Computed values

r2SCAN+rVV10 run on Pd5LaP (P4/mmm), arsenic atom occupying a phosphorus lattice site (AsP), 1 out of 4 finished: near-Fermi-level density of states (DOS, window half-width ≈ 0.4 eV) = 0.357 states/eV per atom
r2SCAN meta-GGA run on Ni2LaMgSi2 (P-3m1), (11-20) surface plane, 4.1 Å thick finished: mean nearest-neighbour (NN) spacing = 2.431 angstrom, slab thickness between the outermost nuclei = 2.823 angstrom, shortest interatomic contact = 2.254 angstrom
r2SCAN+D3(BJ)-ATM run on PdPtZr6 (I4/mmm), (100) surface plane, 7.0 Å thick finished: calculated band gap = 0.00 eV
LAK run on Ni3Mg5O8 (R-3m), neutral magnesium vacancy defect (VMg) (site 2 of 3), 32-atom simulation cell (remark: doubtful: the moment doesn't fit the electron count, so bands are partly filled on this k-mesh) finished: cell spin magnetic moment = 11.88 Bohr magnetons, max. atomic spin moment m_s = 1.631 Bohr magnetons
SevenNet-0 (machine-learned potential) run on Co4Ir4Nb3Ti (Imm2) finished: maximum phonon frequency at Γ (simulation cell) = 171.7 cm^-1, alloy formation enthalpy from the P63/mmc parent compounds NbIrCo and TiIrCo = -5.457 meV atom⁻¹
r2SCAN meta-GGA run on AlY2Mg (P4/mmm) finished: near-Fermi-level density of states (DOS, window half-width ≈ 0.4 eV) = 0.657 states/eV per atom
DFT (PBEsol) run on PdNiRh8Ti6 (I4/mmm) finished: E_form = -0.67 eV per atom
HSE06 hybrid DFT run on Sn4Rh3 (P-1) finished: mean atomic volume = 19.7 A^3/atom